tetragonal hafnium nickel silicide HfNi2Si2 (No. 139) (uniaxial strain ε = -1% along [110]) was studied in PBEsol, where its density of electronic states g(E) within roughly 0.2 eV on either side of the Fermi level equals 0.538 states/eV per atom, its energy relative to the unstrained structure equals 0.867 meV atom⁻¹ and its applied uniaxial stress (σ > 0 for tension) equals -2.177 GPa.
tetragonal intermetallic FePt4Ni4 (No. 139) (uniaxial strain ε = -0.8% along [100]) was studied in vdW-DF2, where its density of electronic states g(E) within roughly 0.2 eV on either side of the Fermi level equals 0.967 states/eV per atom, its spin polarisation in the vicinity of the Fermi level equals -21.43 % and its maximum spin magnetic moment on a single atom equals 2.859 μB.
Within PBEsol, tetragonal intermetallic PtNi2Ga (No. 119) (P = 10 GPa) is found to have a density of electronic states g(E) within roughly 0.2 eV on either side of the Fermi level of 1.187 states/eV per atom and a mean magnitude of the group velocity on the Fermi surface of 2.287 10⁵ m/s.
trigonal SnWS2Se2 (No. 164) was studied in vdW-DF3-opt1, where its density of electronic states g(E) within roughly 0.2 eV on either side of the Fermi level equals 0.269 states/eV per atom.
Within r2SCAN, Ru4CoNi3 (Imm2) is found to have a density of electronic states g(E) within roughly 0.2 eV on either side of the Fermi level of 1.048 states/eV per atom, a spin polarisation in the vicinity of the Fermi level of 8.52 %, a Hill-averaged shear modulus G_H of 108.8 GPa, a polycrystalline Young's modulus (Hill) of 287.6 GPa, a maximum spin magnetic moment on a single atom of 1.782 μB and a Poisson's ratio from the Hill-averaged bulk and shear moduli of 0.322.
rhombohedral CuSnNS (No. 166) was studied in r2SCAN, where its density of electronic states g(E) within roughly 0.2 eV on either side of the Fermi level equals 0.257 states/eV per atom.
orthorhombic barium strontium palladium oxide BaSr2PdO5 (No. 71) was studied in PBEsol, where its density of electronic states g(E) within roughly 0.2 eV on either side of the Fermi level equals 0.377 states/eV per atom.
Ba2Au4GaGe3 (P-4m2) was studied in r2SCAN, where its density of electronic states g(E) within roughly 0.2 eV on either side of the Fermi level equals 0.457 states/eV per atom.
Within r2SCAN-L, monoclinic intermetallic Ti2W5 (No. 12) is found to have a density of electronic states g(E) within roughly 0.2 eV on either side of the Fermi level of 0.812 states/eV per atom.
Within PBEsol, rhombohedral nickel boride NiB4 (No. 166) (+0.8% biaxial strain parallel to (0001)) is found to have a density of electronic states g(E) within roughly 0.2 eV on either side of the Fermi level of 0.179 states/eV per atom, an energy relative to the unstrained structure of 1.003 meV atom⁻¹ and a mean biaxial stress (tension positive) of 3.258 GPa.
Within optPBE-vdW, HfPdNiAl (P63mc) is found to have a density of electronic states g(E) within roughly 0.2 eV on either side of the Fermi level of 0.607 states/eV per atom and a ΔE relative to P-3m1 of 12.57 meV atom⁻¹.
tetragonal intermetallic LaAuAg (No. 107) (using the HfAuAg cell parameters) was studied in HSE06, where its density of electronic states g(E) within roughly 0.2 eV on either side of the Fermi level equals 0.323 states/eV per atom and its mean magnitude of the group velocity on the Fermi surface equals 8.203 10⁵ m/s.